With r2SCANh, we obtain for InN₄ScY₂ (space group Pmmm, #47) (+4.5% [100]/[010] shear strain) a theoretical band gap E_g of 1.59 eV.